Computed values

wz-AlN with a cation-site Fe concentration of 16.7% (stress-free, one quasi-random Al40Fe8N48 cell, single domain) was studied in r²SCAN+rVV10 (remark: an electronic state is unsure), where its e33 (clamped-ion) equals -0.61 C/m², its internal-strain term of e33 equals 2.00 C/m² and its clamped-ion component C33 of the elastic tensor equals 451 GPa.
Within transition-state theory on r²SCAN+rVV10, the reaction Mo(C6H6)2 → Mo(C6H6)* + C6H6 on hydroxylated m-ZrO2(-111) slab carrying 4.5 bridging OH per nm² (1.33 nm² cell, gas at 10 Pa) (remark: this method missed its lab check on sticking probabilities; a lower path may exist; a structure isn't fully relaxed; from a constrained structure, not a true saddle; with estimated vibrations) is found to have a log10 of the reaction probability per surface collision at 250 °C of -18.8.
Within CCSD(T) with measured sublimation enthalpies and rev-vdW-DF2's formation energy of the solid, the reaction 2 MoOCl4(g) + 7/2 SiH3N(CH3)2(g) → MoSi2(s) + MoO2Cl2(g) + 3/2 SiCl4(g) + 7/2 CH3NCH2(g) + 7 H2(g) is found to have a heat of reaction at 298 K (ΔH) of -3.01 eV.
Diffusion of the N(O)-Va(O) complex in cubic In2O3 (path: the lowest for long-range travel, charge +1) was studied in HSE06 hybrid DFT (remark: a rival form or path lies close; not checked against measurements), where its minimum eigenvalue of ΔPij = Pij(saddle) − ⟨Pij(ground state)⟩, averaged over orientations, P being the elastic dipole tensor (positive for expansion) equals 1.5 eV, its middle principal value of the elastic dipole difference between the transition state and the orientational average of the ground state, positive for expansion equals 4.4 eV and its max. principal value of the migration dipole tensor, transition state minus orientational average of the ground state (> 0 for expansion) equals 8.4 eV.
Within rev-vdW-DF2//r²SCAN+rVV10, MeSH adsorbed on bare anatase TiO2(101) (coverage 0.86 per nm², intact) (remark: not checked against measurements) is found to have an Ead (negative values indicate attraction to the surface) of -0.85 eV.
Within CCSD(T)//ωB97X-D3(BJ), gaseous AlOCl2 (name: dichlorooxoaluminium) (remark: not checked against measurements) is found to have a vertical IP of 12.24 eV, an adiabatic IP (cation undergoes rearrangement) of 10.26 eV, a vertical electron affinity of 3.19 eV, an electron affinity (adiabatic) of 3.67 eV and a VDE of the anion of 4.16 eV.
gas-phase HfCl4(AsH3) fragmenting into HfCl3(AsH3) and atomic chlorine was studied in B2GP-PLYP-D3(BJ)//ωB97X-D3(BJ) (remark: not checked against measurements), where its bond dissociation energy at 0 K equals 5.18 eV.
Within ωB97M-V//ωB97X-D3(BJ), the gas-phase DEA channel SnH2(thf) + e⁻ → H⁻ + SnH(thf) (thf: tetrahydrofuran) (remark: not checked against measurements) is found to have a thermochemical threshold Eth(0 K) of 2.01 eV.
Within r²SCAN+rVV10 with PBEsol's Born charges and ε∞, Al-doped rutile TiO2 with 2 Al replacing Ti and 1 O vacancy per 16 formula units (lowest arrangement found, (100) film at +2% biaxial strain, space group P1, the ideal rutile cell's axes, single domain at 0 K and fixed strain) (remark: this method missed its lab check; the rutile cell can't hold a distortion that may lower it; the cell is polar, so this may be a frozen ferroelectric's response; undoped rutile TiO2 comes out much too soft) is found to have a minimum principal static relative permittivity of 69.7, an intermediate principal component of the diagonalized static dielectric tensor of 105 and a largest principal component of the total (electronic + ionic) static dielectric tensor of 128.
Mn(i) in AlN was studied in r²SCAN with HSE06 band edges (remark: a lower state may be missing; a further charge may be stable; a charge may not be stable), where its highest stable charge state equals 4 e.
The reaction HfCp(NMe2)3 → C11H22HfN3* + H* (by C-H scission; HfCp(NMe2)3 = (cyclopentadienyl)tris(dimethylamido)hafnium) at a full inhibitor layer of methanethiol (bound by MeSH → CH3S* + ½ H2; 6.1 per nm²) on bare (111) face of copper (1.48 nm² cell, gas at 10 Pa) was studied in transition-state theory on rev-vdW-DF2//r²SCAN+rVV10 (remark: not checked against measurements; the inhibitors move aside, over an unknown barrier; with estimated vibrations), where its kB T² d ln k/dT for the reaction from the adsorbed state at 250 °C equals 2.05 eV, its base-10 logarithm of the unimolecular rate constant from the adsorbed state in s⁻¹ at 250 °C equals -7.0 and its log10 of the reaction probability per surface collision at 250 °C equals -21.1.
polar orthorhombic (Pca21) Hf0.5Zr0.5O2 with Ce on 12.5% of the cation sites ((111) film at +2% biaxial strain, one quasi-random Hf14Zr14Ce4O64 cell) was studied in r²SCAN+rVV10 (remark: not checked against measurements), where its εr^S (static, mean) equals 28.2, its static dielectric constant perpendicular to the film plane at constant strain equals 26.6, its average ion-clamped dielectric constant ε∞ equals 5.16, its static relative permittivity εr along the long axis a at constant strain equals 23.3, its clamped static relative permittivity along b equals 29.9 and its εc at fixed strain (static, polar axis) equals 31.3.